Calculated properties

| Formula | System | Functional | Remark | Result |
|---|---|---|---|---|
| CH3CH2OH* dissociation to CH2CH2OH* and H* on the Ir(111) surface at a Cp precoverage of 1.9 nm⁻² | periodic surface cell of 1.61 square nanometres | RPBE//rev-vdW-DF2 | the layer has a lower arrangement that the search missed; the reactant is unbound in this method, so this means little | activation barrier from the adsorbed reactant 1.09 eV |
| Ni(CH2CHCH2)2* → Ni(CH2CHCH2)(CH2CHCH)* + H* on I-precovered, Si-terminated NiSi2(111) (5.2 I/nm²) | periodic surface cell of 1.15 square nanometres | optB88-vdW//rev-vdW-DF2 | the same calculation in rev-vdW-DF2 missed its lab check on clean surfaces' barriers | activation barrier from the adsorbed reactant 1.01 eV; energy of the transition state relative to the gas-phase reactant -0.81 eV; energy of the transition state less that on the clean surface, both relative to the gas 0.80 eV |
| CF3CHCHC(CF3)O* → CF3CCHC(CF3)O* + H* step on a θ-CuAl2(101) slab with mixed Al/Cu termination | - | RPBE//rev-vdW-DF2 | the surface itself rearranges | activation barrier from the adsorbed reactant 1.53 eV |
| reaction Ni(CH2CHCH2)(Cp)* → Ni(cyclo[CCHCHCHCH])(CH2CHCH2)* + H* on Ni-terminated δ-Ni2Si(100) (axes b < a < c) precovered with 1.9 CH2CHCH2 per nm² | periodic surface cell of 1.05 square nanometres | optB88-vdW//rev-vdW-DF2 | the same calculation in rev-vdW-DF2 missed its lab check on clean surfaces' barriers; the layer rearranges into a higher form than its reference, and a lower one may exist; an adsorbate's ring lies on the surface, and has nearly left its metal; the barrier may be too high, as the path starts above the reactants' lowest state | activation barrier from the adsorbed reactant 1.25 eV |
| AlHCl2(a) → AlCl2(a) + H(a) on the Al-terminated (100) face of NiAl | - | optB88-vdW//rev-vdW-DF2 | the same calculation in rev-vdW-DF2 missed its lab check | activation barrier from the adsorbed reactant 0.40 eV; energy of the transition state relative to the gas-phase reactant -2.24 eV |
| the reaction Hf(NH3)F4* → Hf(NH2)(HF)F3* on Hf/N-terminated HfN(100) | - | RPBE//rev-vdW-DF2 | - | activation barrier from the adsorbed reactant 1.59 eV |
| reaction RhCl(CO)2* → Rh(CO)2* + Cl* on Si-terminated MnP-type RhSi(011) (axes b < a < c) precovered with 3.8 N(CH3)2 per nm² | periodic surface cell of 1.58 square nanometres | rev-vdW-DF2 | this method missed its lab check on clean surfaces' barriers; the saddle has no imaginary mode on a rigid slab | activation barrier from the adsorbed reactant 0.31 eV; energy of the transition state relative to the gas-phase reactant -3.02 eV; energy of the transition state less that on the clean surface, both relative to the gas 0.34 eV |
| the reaction CH3* → CH2* + H* on Al-terminated Al3Ti(110) precovered with 12.1 C per nm² | 1.4 nm² cell | RPBE//rev-vdW-DF2 | the surface itself rearranges; the layer rearranges into a lower form than its reference; the layer has a lower arrangement that the search missed; counts from the reactant's rearranged layer; the search may have missed a lower arrangement of the layer; may include a further rebuilding of the surface | activation barrier from the adsorbed reactant 1.23 eV |
| SiH2I2* → SiHI2* + H* on tetragonal WSi2(112), Si-terminated, 9.6 CO nm⁻² precoverage | periodic surface cell of 1.24 square nanometres | RPBE//rev-vdW-DF2 | the surface itself rearranges; the layer rearranges into a lower form than its reference; an adsorbed state may be short-lived; the layer has a lower arrangement that the search missed; counts from the reactant's rearranged layer; the search may have missed a lower arrangement of the layer; may include a further rebuilding of the surface; the layer is metastable; only an estimate, as no saddle converged; the reactant is unbound in this method, so this means little; the top lies below the separated reactants or products | activation barrier from the adsorbed reactant 1.64 eV |
| Al–N(CH3)2 bond cleavage in Al(N(CH3)2)Br* to AlBr* + N(CH3)2* on the Al-terminated (110) surface of D023-ZrAl3 | - | optB88-vdW//rev-vdW-DF2 | the same calculation in rev-vdW-DF2 missed its lab check | activation barrier from the adsorbed reactant 0.92 eV |
| the reaction Ru(acac)2(CO)2* → Ru(acac)(CO)2* + acac* on Al/Ru-terminated RuAl(110) | acac: acetylacetonate | RPBE//rev-vdW-DF2 | DFT didn't follow the whole path; the reactant is unbound in this method, so this means little | activation barrier from the adsorbed reactant 0.59 eV |
| reaction Al(hfac)(CH3)2* → Al(hfac)(CH3)* + CH3* on Rh(111) | hfac: hexafluoroacetylacetonate | rev-vdW-DF2 | this method missed its lab check; a bond is so stretched that an adsorbate may be little more than its pieces | activation barrier from the adsorbed reactant 0.14 eV |
| TiSi2(131) surface step SiHCH3(ad) → SiCH3(ad) + H(ad) (Strukturbericht C54, Si/Ti-terminated, cell edges a < b < c) | - | RPBE//rev-vdW-DF2 | - | activation barrier from the adsorbed reactant 0.33 eV |
| reaction Al(N(CH3)2)2Cl* → Al(N(CH3)2)2* + Cl* on Al/Cu-terminated η2-CuAl(001) (axes b < c < a) | - | rev-vdW-DF2 | this method missed its lab check | activation barrier from the adsorbed reactant 0.95 eV; energy of the transition state relative to the gas-phase reactant -2.28 eV |
| dissociation of adsorbed SiH2I2 into adsorbed SiHI2 and H on Mo/Si-terminated tetragonal MoSi2(110) | - | RPBE//rev-vdW-DF2 | it probably has a faster way to split | activation barrier from the adsorbed reactant 0.55 eV; energy of the transition state relative to the gas-phase reactant -0.87 eV |
| splitting of surface-bound CoCl2 into surface-bound CoCl and Cl on the Co/Si-terminated (100) face of CoSi already carrying 6.8 CH3 adsorbates per square nanometer | periodic surface cell of 1.17 square nanometres | RPBE//rev-vdW-DF2 | the layer rearranges into a higher form than its reference, and a lower one may exist; the barrier may be too high, as the path starts above the reactants' lowest state | activation barrier from the adsorbed reactant 0.50 eV; reverse activation barrier from the separately adsorbed products 0.84 eV |
| reaction Ru(Me-amd)2(CO)2* → Ru(CH3NC(CH3)NCH2)(Me-amd)(CO)2* + H* on Ru(10-15) precovered with 10.6 B per nm² | 1.69 nm² cell, Me-amd: N,N'-dimethylacetamidinate | rev-vdW-DF2 | this method missed its lab check on clean surfaces' barriers; the surface itself rearranges; a bond is so stretched that an adsorbate may be little more than its pieces; the barrier may be far too high, as the path may not begin at the reactant's lowest pose; the search may have missed a lower arrangement of the layer | activation barrier from the adsorbed reactant 0.72 eV |
| the reaction TiF2* → TiF* + F* on Al-terminated γ-TiAl(110) precovered with 17.5 Al per nm² | 1.37 nm² cell | optB88-vdW//rev-vdW-DF2 | the same calculation in rev-vdW-DF2 missed its lab check on clean surfaces' barriers | activation barrier from the adsorbed reactant 0.55 eV; reverse activation barrier from the separately adsorbed products 0.47 eV; energy of the transition state less that on the clean surface, both relative to the gas -0.07 eV |
| reaction Al(EtCp)(CH3)2* → Al(EtCp)(CH3)* + CH3* on Al-terminated Ni2Al3(10-11) | - | RPBE//rev-vdW-DF2 | an adsorbate's ring lies on the surface, and has nearly left its metal; the saddle has no imaginary mode on a rigid slab; the saddle is mainly another motion than the bond's breaking; further bonds break past the saddle | activation barrier from the adsorbed reactant 0.18 eV |
| elementary step CH3C(C)(CH3)NH2* + * → CH3C(C)CH3* + NH2* on W(110) | - | rev-vdW-DF2 | this method missed its lab check | activation barrier from the adsorbed reactant 0.83 eV |
| C–O bond scission in cyclo[C(CH3)(O)CHCHCHCH]* giving (MeCp)* + O* on Pt(111) | - | optB88-vdW//rev-vdW-DF2 | the same calculation in rev-vdW-DF2 missed its lab check | activation barrier from the adsorbed reactant 0.96 eV |
| the reaction HF* → F* + H* on Co/Si-terminated CoSi2(110) | - | r²SCAN+rVV10//rev-vdW-DF2 | the same calculation in rev-vdW-DF2 missed its lab check | activation barrier from the adsorbed reactant 0.38 eV; energy of the transition state relative to the gas-phase reactant 0.10 eV |
| the reaction CH3OH* → CH3* + OH* on Mo(110) precovered with 1.8 CH2CHCHCH2 per nm² | 1.12 nm² cell | RPBE//rev-vdW-DF2 | the layer has a lower arrangement that the search missed | activation barrier from the adsorbed reactant 1.00 eV; reverse activation barrier from the separately adsorbed products 2.54 eV; energy of the transition state less that on the clean surface, both relative to the gas -0.02 eV |
| surface reaction CH3CH2CH2_ads → CH3CH2CH_ads + H_ads on Ti5Si3(0001), Si/Ti termination | - | optB88-vdW//rev-vdW-DF2 | the same calculation in rev-vdW-DF2 missed its lab check; the program warned about an electronic state; the barrier may be too low, as DFT didn't follow the whole path | activation barrier from the adsorbed reactant 0.99 eV |